1. clean TiN(100) surface, (2,4-dimethylpentadienyl)(ethylcyclopentadienyl)ruthenium adsorbed on a full inhibitor layer of acetic acid (bound by AcOH → C2H3O2* + ½ H2; 5.6 per nm²), cell footprint 1.78 nm²: r²SCAN+rVV10 (remark: its electronic state is in doubt) shortest distance from the molecule's Ru to an inhibitor's H 2.88 Å, height of the precursor's Ru above the undisturbed layer's top heavy atom 2.7 Å, net Bader charge of the adsorbed molecule 0.02 e